DFT results

Within r2SCAN, intermetallic ZrAuAl (Pnma, #62) is found to have a minimum Au–Al interatomic distance of 2.54 Å and a minimum Zr–Au interatomic distance of 2.95 Å.
Within r2SCAN, ZnSn(SO4)3 (R3c, #161) is found to have a hole eff. mass (ab plane) of 6.2 m_0 and an effective mass of holes in the c direction of 13 m_0.
Within r2SCAN+rVV10, the manganese telluride MnTe3 (P2_1/c, #14) is found to have a magnetic moment per atom of 0.00 μB/atom.
ScZrPd2Zn2 (P-3m1) was studied in r2SCAN, where its ħω_p equals 4.21 eV, its rms electron group velocity at E_F equals 4.22 ×10⁵ m/s, its product of resistivity and mean free path equals 13.0 ×10⁻¹⁶ Ω m², its lowest free-carrier plasma energy equals 4.01 eV, its max. plasma freq. equals 4.31 eV and its resistivity–mean free path product along the best axis equals 12.4 ×10⁻¹⁶ Ω m².
Within r2SCAN, the zirconium manganese boride ZrMn11B (P1, #1) is found to have a Zr 4d PDOS at E_F (states/eV/Zr atom) of 0.63, a Mn 3d PDOS at E_F (states/eV/Mn atom) of 0.35 and a B 2p PDOS at E_F (states/eV/B atom) of 0.17.
CsRbSiTeSe2 (C2/m, #12) was studied in r2SCAN + SOC, where its bandgap (r2SCAN, SOC included) equals 1.96 eV.
Within r2SCAN+U, sodium hexafluoroferrate (P2_1/c, #14) is found to have an average spin moment per Fe atom including induced moments of 5 μ_B.
CeScO2Se (P4mm) was studied in r2SCAN, where its computed smallest direct gap equals 0.74 eV.
Within r2SCAN, the lanthanum manganese germanide LaMn5Ge3 (Cmcm, #63) is found to have an average net Bader charge per La atom of 1.58 e, an average net Bader charge per Mn atom of 0.41 e and an average net Bader charge per Ge atom of -1.21 e.
Within r2SCAN+rVV10, the rubidium lithium plutonium selenide Rb2Li2PuSe4 (C2/m, #12) is found to have an abs(C_Q) for Li of 0.050 MHz and a highest-frequency Li NQR line of 0.025 MHz.
Within r2SCAN, intermetallic Zr6NbZn (Fmmm, #69) is found to have a reflectance at 450 nm of 56 %, a reflectance at 550 nm of 60 %, a reflectance at 633 nm of 63 % and a reflectance at 650 nm of 64 %.
Within r2SCAN, Y2PtZn (Amm2) is found to have a ρ × λ (worst axis) of 25.0 ×10⁻¹⁶ Ω m².
Sn2PO4 (C2, #5) was studied in r2SCAN+rVV10, where its 400–700 nm absorption cross section per volume of a sphere in water in the small-particle limit equals 37 μm²/μm³ and its 700–1350 nm absorption cross section per volume of a sphere in water in the small-particle limit equals 0.43 μm²/μm³.
Within r2SCAN+rVV10, C6H8MnO4 (C2/c) is found to have a C11 of 45.8 GPa, a C12 of 33.4 GPa, a C13 of 24.8 GPa, a C22 of 36.0 GPa, a C23 of 16.4 GPa and a C33 of 56.7 GPa.
ThGeS (I4/mmm, #139) was studied in r2SCAN, where its occupation n_6d per Th atom equals 2.5, its occupation n_5f per Th atom equals 0.6, its thorium 5f band centre (filled states only, Fermi level at zero) equals -2.47 eV, its occupation n_4s per Ge atom equals 1.4, its germanium 4s band centre (filled states only, Fermi level at zero) equals -8.10 eV and its occupation n_4p per Ge atom equals 2.6.
C11H12O2 (P-1, #2) was studied in r2SCAN+rVV10, where its energy spacing of the two uppermost valence bands equals 0.29 eV.
the iron indium antimonide Fe4InSb12 (Im-3, #204) was studied in r2SCAN, where its C11 equals 167 GPa, its C12 equals 25.7 GPa and its C44 equals 42.4 GPa.
the palladium gold selenide PdAuSe4 (P2/m, #10) was studied in r2SCAN, where its C44 equals 31.1 GPa, its C55 equals 20.0 GPa, its C66 equals 14.3 GPa, its C15 equals -0.3 GPa, its C25 equals -17.6 GPa and its C35 equals -8.7 GPa.
Sc2Ni2In (P4/mbm) was studied in r2SCAN, where its compression modulus equals 107 GPa.
Within r2SCAN, intermetallic Ta4MoIr5 (P4/mmm, #123) is found to have an occupation n_5d per Ta atom of 3.9, a tantalum 5d band centre (filled states only, Fermi level at zero) of -2.91 eV, an occupation n_4d per Mo atom of 5.2, a molybdenum 4d band centre (filled states only, Fermi level at zero) of -2.96 eV, an occupation n_5d per Ir atom of 7.9 and an iridium 5d band centre (filled states only, Fermi level at zero) of -3.40 eV.
intermetallic LiZrCoSn (F-43m, #216) was studied in r2SCAN, where its occupation n_5p per Sn atom equals 3.3 and its DOS-weighted average of E − E_VBM over occupied Sn 5p states equals -2.83 eV.
the nickel gallium boride Ni20Ga3B6 (Fm-3m, #225) was studied in r2SCAN, where its occupation n_3d per Ni atom equals 8.8, its nickel 3d band centre (filled states only, Fermi level at zero) equals -2.24 eV, its occupation n_4s per Ga atom equals 1.2, its gallium 4s band centre (filled states only, Fermi level at zero) equals -7.69 eV, its occupation n_4p per Ga atom equals 2.5 and its gallium 4p band centre (filled states only, Fermi level at zero) equals -4.30 eV.
intermetallic SrNi2Ir (Pmmn, #59) was studied in r2SCAN, where its reflectance at 450 nm equals 51 %, its reflectance at 550 nm equals 54 %, its reflectance at 633 nm equals 56 % and its reflectance at 650 nm equals 56 %.
Ba3MgSb2O9 (P63/mmc) was studied in r2SCAN, where its abs(C_Q) for Sb equals 28.0 MHz and its highest-frequency Sb NQR line equals 8.40 MHz.